Calculated properties

r2SCAN+rVV10 gives AuInSe2 in P-1 a monolayer EA of 3.98 eV, a monolayer thickness between outermost atomic centers of 5.66 Å, a basal spacing of the crystal of 7.60 Å and a shortest interatomic distance between layers of 3.61 Å.